{"compound": "Cl2 adsorbed on H-terminated Ge(100)-(2×1) with one H per dimer atom", "system": "adsorbed without dissociation, 0.78/nm²", "method": "rev-vdW-DF2//r2SCAN+rVV10", "remark": "not checked against measurements; at best metastable, as a reacted form is lower in r2SCAN+rVV10", "E_ads (negative for stable adsorption) [eV]": -0.34}